DFT results

formula  space group  case  functional  remark  result
Sc2PSe  Pmmn  +1.5% biaxial strain in the (001) plane  hybrid DFT (HSE06)  -  mean density of states in a window of roughly ±0.2 eV centred on E_F 0.274 states/eV per atom; energy difference ΔE with respect to the unstrained lattice 5.528 meV/atom; average in-plane stress (tensile positive) 2.940 GPa
SnZn2Pt  P63/mmc  same cell size and shape as PtZn2Ge  DFT (r2SCAN)  doubtful: the k-mesh, or the interpolation on it, may be too coarse  mean density of states in a window of roughly ±0.2 eV centred on E_F 0.196 states/eV per atom
In5Ag2  C2/m  -  OFR2  -  mean density of states in a window of roughly ±0.2 eV centred on E_F 0.409 states/eV per atom
Co2Fe3  P-3m1  (0001) biaxial strain, ε = -4.5%  BEEF-vdW  -  mean density of states in a window of roughly ±0.2 eV centred on E_F 0.611 states/eV per atom; degree of spin polarisation around E_F -53.54 %; largest atomic spin magnetic moment 2.710 Bohr magnetons
TaMoTiC3  P3m1  -2% uniaxial strain parallel to [0001]  HSEsol  -  mean density of states in a window of roughly ±0.2 eV centred on E_F 0.264 states/eV per atom
Ta4Mo2C3  P3m1  -  HISS+SOC  -  mean density of states in a window of roughly ±0.2 eV centred on E_F 0.221 states/eV per atom
MoRu2CrN4  P3m1  -  WC  -  mean density of states in a window of roughly ±0.2 eV centred on E_F 0.693 states/eV per atom
NiMn7  Pmmm  -  DFT (PBEsol)  doubtful  mean density of states in a window of roughly ±0.2 eV centred on E_F 1.252 states/eV per atom; degree of spin polarisation around E_F 16.37 %; largest atomic spin magnetic moment 1.598 Bohr magnetons